DFT results

| Crystal | Case | Theory | Remark | Result |
|---|---|---|---|---|
| CH₂CO(ads) → CH₂(ads) + CO(ads) on Rh(211) | - | rev-vdW-DF2 | not checked against measurements | energy change of the surface reaction, each species adsorbed on its own -0.66 eV |
| CH₂OH(ads) → CH₂(ads) + OH(ads) on Ni(111) | - | optB88-vdW//rev-vdW-DF2 | not checked against measurements | energy change of the surface reaction, each species adsorbed on its own -0.71 eV |
| a-Al₂O₃ with an OH site density of 7.2 sites/nm² | reaction O-H* + Ru(PhEt)(Et-chd) → O-Ru(PhEt)(Et-chd·H)* (Ru(PhEt)(Et-chd) = (1-ethyl-1,4-cyclohexadiene)(ethylbenzene)ruthenium), supercell area of 1.11 nm² | ωB97M-V//r2SCAN+rVV10 | not checked against measurements; one patch of a glass that a learned potential made; the slab has a lower form | reaction energy from the separated reactants to the adsorbed products -0.43 eV |
| CH₃NHCH₂* → CH₃NHCH* + H* on Ir(111) | - | RPBE//rev-vdW-DF2 | not checked against measurements | energy change of the surface reaction, each species adsorbed on its own -0.09 eV |